Within r²SCAN, Pt5Au in No. 65 is found to have a softest optical mode frequency at q = 0 (negative if unstable) of 89.87 cm^-1.
Co5Pd in No. 164 (under 15 GPa) was studied in HSE (remark: doubtful: the run may have ended in a false, metastable or unconverged electronic or spin state), where its softest optical mode frequency at q = 0 (negative if unstable) equals 66.61 cm^-1.
Within BEEF-vdW, Si2CSn in Fmm2 (+3% biaxial strain in the (010) plane) is found to have a softest optical mode frequency at q = 0 (negative if unstable) of 139.2 cm^-1.
MgCd2HgTe4 in No. 111 (under 2 GPa) was studied in HSE, where its softest optical mode frequency at q = 0 (negative if unstable) equals 23.26 cm^-1.
Within SevenNet-0 (machine-learned potential), Ca2MgSe3 in No. 164 is found to have a softest optical mode frequency at q = 0 (negative if unstable) of 72.37 cm^-1.
Cd4SSe2Te in No. 10 was studied in r²SCAN, where its softest optical mode frequency at q = 0 (negative if unstable) equals -56.57 cm^-1.
Within r²SCAN, Ag3Al in No. 44 is found to have a softest optical mode frequency at q = 0 (negative if unstable) of 59.94 cm^-1.
Within MACE-MPA-0 (machine-learned potential), Mn2SnS4 in Cmmm (+2.25% shear strain between [010] and [100]) is found to have a softest optical mode frequency at q = 0 (negative if unstable) of 71.19 cm^-1.